Calculated properties

Ga-site Si (Si_Ga) in Ga2Nb3 in P4/mbm, tetragonal (doped with 12.5% silicon) was studied in PBEsol, where its DOS near EF (about ±0.4 eV) equals 0.409 states/eV per atom.